First-principles data

Calculations on an N vacancy close to the Si3N4/GaN interface for the two polar orientations of GaN (at a depth of 6.0 Å in GaN, measured from interface 2 between its N face (000-1) and Si3N4) with HSE06 (remark: one site in one model; shallow levels aren't counted) yield a stable charge with the Fermi level at the VBM of GaN of 3 e and a stable charge with the Fermi level at the CBM of GaN of -1 e.